r²SCAN+rVV10 run on LaAlO3 glass, reaction La-O + NH3 → La-NH2 + H-O of one molecule with one La-O bond, post-reaction structure, one 2.28 Å bond selected for a low transition state, 6 O on the attacked La, 3 La on the leaving O, angles to that bond at O of 103° and 114° (remark: a learned potential made the glass; other bonds change too; the attacked bond doesn't fully break) finished: Bader atomic charge Q of the attacked lanthanum centre = 2.14 e, Bader effective charge of the departing O atom = -1.32 e, net atomic charge of the molecule's N from Bader analysis = -1.58 e, QTAIM charge of the transferred H atom = 0.59 e
r²SCAN+rVV10 run on La2Si2O7 glass, reaction La-O + H2O → La-OH + H-O of one molecule with one La-O bond, at one 2.64 Å bond picked as typical, with the attacked La bonded to 8 O, and the leaving O to 1 Si and 3 La at angles of 94°, 98° and 113° to the bond, before the molecule comes (remark: a learned potential made the glass) finished: Bader atomic charge Q of the attacked lanthanum centre = 2.22 e, Bader effective charge of the departing O atom = -1.56 e